DFT results

crystal & case & functional & remark & result \\
\hline
arsenic vacancy near the interface between Al$_{2}$O$_{3}$ and Ga-terminated GaAs(001) & depth 7.6 Å into GaAs from interface 1 (top cation-terminated GaAs(001)/Al$_{2}$O$_{3}$ interface), bonded to 4 Ga & TASK & one site in one model; the same calculation in HSE06 missed its lab check & transition level above valence band of GaAs (+1/-1) 0.53 eV \\
V_As near the HfO$_{2}$/GaAs(110) interface & site 0.9 Å inside GaAs from interface 1, where the upper (110) face of GaAs meets HfO$_{2}$, with 3 Ga and 1 Hf nearest neighbours & TASK & one site in one model; a metastable level in HSE06; the defect moves or rebonds away from this site; includes a wider rearrangement of the stack; not converged with the cell's size; the same calculation in HSE06 missed its lab check & transition level above valence band of GaAs (-2/-3) 0.81 eV \\